formula & system & functional & remark & computed energy gap change due to doping, between the band edges of host character [eV] \\
\hline
4H-SiC:As (P63mc, [As] = 1.0×10²¹ cm⁻³, 2.08% of C sites) & neutral dopant in a periodic supercell, hexagonal site with 4 Si neighbors, undoped r2SCAN lattice parameters, 3m site symmetry, without SOC & TASK on r²SCAN geometries & the same calculation in HSE06 missed its lab check; another form is close in energy, and other methods may prefer it & -0.140 \\